CCSD(T)//PBE0-D3(BJ) predicts that the gas-phase reaction SiF2(CH3)2 → SiF2CH2 + CH4 (remark: not checked against measurements) has a reaction enthalpy at 298 K of 281.4 kJ/mol.

PBEsol predicts that a (001) superlattice of perovskite SrTiO3 and BaTiO3 (3 and 1 cation planes in turn, stress-free, space group Pc, pseudocubic axes a ≤ b, single domain at 0 K and fixed strain) (remark: the same calculation in r2SCAN+rVV10 missed its lab check; a very soft mode makes the permittivity uncertain normal to the layers; functionals disagree over twofold along one direction; the cell is polar, so this may be a frozen ferroelectric's response; omits the quantum motion that keeps real SrTiO3 non-polar) has a mean static permittivity of 173, a static permittivity normal to the layers of 187, a static permittivity along a of 166, a static permittivity along b of 166 and a static permittivity along c of 187.